We ran r²SCAN+rVV10 on the band of the skeletal bend at CH bonded to two C and Ru (2 modes per cell) at the reacting site after the step O-H* + RuCpEt(CO)2 → O-Ru(C5H5)(CO)2* + C2H6 on OH-terminated α-cristobalite SiO₂(101) with 4.9 single Si-OH groups per nm² (slab model with a cell area of 1.6 nm²) (remark: not checked against measurements; the product may have lower forms) and found that its infrared band strength per cell for out-of-plane polarisation is 8.1 km/mol.